{"compound": "Al_Ru substitution at the Σ3 (111)[1-10] STGB in CsCl-type RuAl", "system": "areal solute density 1.62 atoms/nm²", "method": "r2SCAN", "remark": "not checked against measurements", "energy of segregation from the same kind of site in bulk RuAl to the most stable site (negative if bound) [eV]": -0.40}
{"compound": "alpha-alumina", "system": "complex of an O monovacancy and a N-on-O substitution (V_O–N_O), M_tot = 1 μ_B at q = +2, M_tot = 0 μ_B at q = +1, metastable state at q = +1", "method": "DD-r2SCAN", "remark": "such values missed their lab check", "emission linewidth at 0 K for electron capture by the +2 charge state [eV]": 0.80, "PL FWHM (0 K, hole capture, initial charge +1) [eV]": 0.80}
{"compound": "4H-silicon carbide", "space_group": "P6_3mc", "system": "complex of a H interstitial defect and a Cl-on-C substitution (H_i–Cl_C), at a hexagonal (h) C lattice site, total spin moment 1 μB in the +1 charge state and 0 μB in the 0 charge state, a metastable rather than ground state in the +1 charge state", "method": "HSE06", "remark": "from an extrapolated curve; such barriers missed their lab check, and real ones can be far lower", "classical hole-capture energy barrier from the crossing of the configuration-coordinate curves, initial charge 0 [eV]": 2.07}
{"compound": "protolytic cleavage of a ligand from TaI5 by HN(CH3)2 yielding Ta(N(CH3)2)I4 and HI in the gas phase", "method": "transition-state theory with Eckart tunneling on PBE0-D3(BJ)//ωB97X-D3(BJ)", "remark": "the same calculation in ωB97M-V missed its lab check on rates; part of the path wasn't followed, so the barrier may be higher", "log₁₀ of the second-order rate constant (cm³ molecule⁻¹ s⁻¹) in the infinite-pressure limit at 100 °C": -17.5, "log₁₀ of the second-order rate constant (cm³ molecule⁻¹ s⁻¹) in the infinite-pressure limit at 200 °C": -17.1, "log₁₀ of the second-order rate constant (cm³ molecule⁻¹ s⁻¹) in the infinite-pressure limit at 300 °C": -16.7, "log₁₀ of the second-order rate constant (cm³ molecule⁻¹ s⁻¹) in the infinite-pressure limit at 400 °C": -16.5}
{"compound": "diffusion of the interstitial N along the coincidence interface of Al-terminated θ-CuAl2(001) with N-terminated WC-type TaN(0001)", "system": "periodic interface cell with 3:15 surface cells, 15° between the lattices, TaN strain 0.1% × -3.7%", "method": "PBEsol", "remark": "the same calculation in r2SCAN missed its lab check; an idealized interface; some host atoms leave their sites in the lowest form", "segregation energy relative to the same defect in bulk CuAl2 (negative = favourable) [eV]": -0.24}
{"compound": "reaction Mo((CH3)3CN)2(N(CH3)2)2* → Mo((CH3)3CN)2(N(CH3)2)* + N(CH3)2* on Si-terminated tetragonal MoSi2(112) precovered with 1.8 (CH3)3CN per nm²", "system": "surface cell area 1.65 nm²", "method": "harmonic transition-state theory on RPBE//rev-vdW-DF2", "remark": "the barrier may be far too high, as the path may not begin at the reactant's lowest pose; the surface itself rearranges; the layer rearranges into a higher form than its reference, and a lower one may exist; may be too fast, as any rise to the separated fragments isn't counted", "log10 of the probability of reaction per impinging gas molecule at 300 °C, provided the layer does not block it": -46.5}
{"compound": "F-terminated monoclinic HfO2(001) (7.6 bridging F/nm²)", "system": "C atom (bonded to 2 H, C and Zn) of intact adsorbed ZnEt2, surface coverage 0.95 nm⁻²", "method": "r2SCAN ΔSCF on r2SCAN+rVV10 geometries", "remark": "not checked against measurements; one of several forms of this termination; the surface is metastable, as it has a lower form", "C 1s binding energy shift referenced to C bonded to 2 H, C and Zn in gaseous diethylzinc [eV]": -0.39, "ΔEIS(C 1s) relative to C bonded to 2 H, C and Zn in ZnEt2 gas [eV]": 0.62, "final-state (screening) part of the C 1s shift (relative to C bonded to 2 H, C and Zn in gaseous ZnEt2) [eV]": -1.01}
{"compound": "H_i beneath the ferromagnetic Ni(111) surface", "system": "H coverage 10.5 atoms/nm² (5 per cell), most weakly bound atom at its most stable subsurface site within 2.15 Å of the surface, the rest staying adsorbed", "method": "rev-vdW-DF2", "vertical offset of H above the highest atoms of the clean substrate [Å]": -0.90, "H–Ni nearest-neighbour distance [Å]": 1.75, "distance between H and its nearest H neighbour in the adsorbed layer [Å]": 2.39, "q_Bader(H) [e]": -0.17, "change in slab magnetic moment [Bohr magnetons]": -2.4}
{"compound": "wurtzite gallium nitride", "space_group": "P6_3mc", "system": "complex of a Si-on-Ga substitution and a Mn-on-Ga substitution (Si_Ga–Mn_Ga), charge +1, spin 2, about Cs symmetry, nucleus: N with 1 Mn at 1.94 Å and 3 Ga at 1.95 to 1.98 Å, 1.94 Å from the atom with the most spin", "method": "PBEsol on HSE06 geometries", "¹⁴N isotropic hyperfine coupling constant [MHz]": -0.94, "axial part b of the ¹⁴N hyperfine interaction (A∥ = a_iso + 2b) [MHz]": -0.87, "¹⁴N NQCC [MHz]": 0.65, "Voronoi spin population of the atom [electrons]": 0.022}
{"compound": "Ru(dmpd)2 adsorbed on Ru(10-15) precovered with 5.9 CO per nm²", "system": "1.69 nm² cell, dmpd: 2,4-dimethylpentadienyl", "method": "optB88-vdW//rev-vdW-DF2", "remark": "the same calculation in rev-vdW-DF2 missed its lab check on clean surfaces; an adsorbed state may be short-lived; it binds differently on the clean surface", "E_ads − E_ads(clean surface), positive if weaker [eV]": 1.09}
{"compound": "reaction ZrCpCl2* + Al(CH3)2Cl2* → Zr(CH3)CpCl2* + Al(CH3)Cl2* on Al-terminated D023-ZrAl3(110)", "method": "optB88-vdW//rev-vdW-DF2", "remark": "this method puts whole depositions too far uphill", "ΔEr (each adsorbed species calculated separately) [eV]": 0.15}
{"compound": "cubic Sc2O3", "space_group": "Ia-3", "system": "Mg on Sc's site next to interstitial H, charge 0, on the Sc site with 6 O at 2.08 to 2.16 Å", "method": "r2SCAN", "O Bader charge averaged over 2 atoms located 3.5 Å from the center of the defect [e]": -1.38, "Sc Bader charge averaged over 2 atoms located 3.9 Å from the center of the defect [e]": 2.08, "net atomic charge from Bader analysis for one O atom 3.9 Å from the center of the defect [e]": -1.39}
{"compound": "Si(110) terminated with one F per outermost Si atom", "system": "etch step (*Si)SiF3 + Br(g) → *Si• + SiBrF3(g) (Br• breaking the last Si-Si back bond; once the site has reacted with 2 F2), 1.25 nm² surface cell", "method": "HSE06-D3(BJ)//r2SCAN+rVV10 with a CCSD(T) cluster correction", "remark": "not checked against measurements; without the halogen atom's spin-orbit coupling", "adsorption energy before reaction (negative if bound) [eV]": -0.15}
{"compound": "a-InGaZnO4 obtained at a quenching rate of 270 K ps⁻¹", "system": "O atom (neighbours Ga at 1.83 Å (which has 3 O), In at 2.05 Å (4 O), In at 2.15 Å (6 O); 3.7 Å from the defect) at an O vacancy holding one H (charge 0; as H on metal; the missing O was bonded to 2 In and 1 Ga; nearest metals In at 2.0 Å, In at 2.1 Å, Ga at 2.2 Å, Ga at 3.4 Å and In at 3.5 Å)", "method": "LAK on r2SCAN geometries", "remark": "a learned potential made the glass; the structure isn't a minimum in HSE06; this form is never the stable one in HSE06", "s-orbital spin population in the atom's PAW sphere [electrons]": 0.006, "p contribution to the atom's net spin in its projector augmented-wave (PAW) sphere [electrons]": 0.081}
{"compound": "amorphous In-Ga-Zn oxide (In:Ga:Zn = 2:3:1)", "system": "O atom (neighbours Ga at 1.83 Å (which has 4 O), Ga at 1.94 Å (5 O), Zn at 2.25 Å (5 O), In at 2.38 Å (6 O); 2.39 Å from the defect) at an O vacancy (charge +2; the missing O was bonded to 2 Ga and 1 Zn; nearest metals Zn at 1.6 Å, Ga at 2.4 Å, Ga at 2.7 Å, Zn at 3.5 Å and Ga at 3.5 Å)", "method": "r2SCAN with a full core hole", "remark": "such values missed their lab check; a learned potential made the glass", "O K-edge absorption onset shift relative to the same atom without the defect [eV]": 0.17, "E_centroid(with defect) − E_centroid(without defect) for the same atom's O K-edge absorption [eV]": -0.32}
{"compound": "uncovered (111) face of iridium", "system": "surface Ir atom (bonded to H and 9 Ir; level with the adsorbate-free surface's top heavy atom; one of 2 alike) beside the adsorbed product of the step NMe2* → MeN=CH2* + H* (earlier: NMe2 is adsorbed alone), surface coverage 0.98 nm⁻²", "method": "PBEsol ΔSCF on r2SCAN+rVV10 geometries", "remark": "its lab check passed, but had no case like this; the product may have lower forms", "Ir 4f7/2 core-level binding energy relative to EF (calibrated against one experimental peak) [eV]": 60.30, "Ir 4f7/2 core-level shift with respect to the substrate line [eV]": -0.50}